Calculated properties

1. monoclinic Tl2HgO2 (space group #14): r2SCAN+rVV10 formation energy per atom -0.60 eV atom⁻¹